Calculated properties

Compound; Case; Method; Remark; IIR per cell (E ⊥ surface) [km/mol]
clean Si(111)-2×2 with adatoms; band of the Si-H stretch of SiH bonded to four Si (one mode per cell) at the reacting site after the step PH3(g) → PH2* + H* (at an adatom and the nearest rest atom (bare Si and bare Si)), supercell cross-section 1.5 nm²; GGA-PBEsol; "not checked against measurements; the product may have lower forms"; 41
a-SiO2 (4.1 OH/nm²); "band of the skeletal bend at CH bonded to two C (the 2nd highest in wavenumber of 3 such; one mode per cell) at the reacting site after the step O-H* + SiPh(OMe)3 → O-SiPh(OMe)2* + MeOH, supercell cross-section 1.5 nm²"; rev-vdW-DF2; "not checked against measurements; one small patch, and a learned potential made the glass; the product may have lower forms"; 0.1
β-Si3N4(0001) covered with NH2 (6.0 nm⁻²) and NH (6.0 nm⁻²); band of the symmetric N-H stretch of weakly hydrogen-bonded NH2 bonded to Hf and Si (one mode per cell) at the reacting site after the step N-H* + Hf(OMe)4 → N-Hf(OMe)3* + MeOH, supercell cross-section 1.5 nm²; r2SCAN+rVV10; "not checked against measurements; the product may have lower forms"; 0.1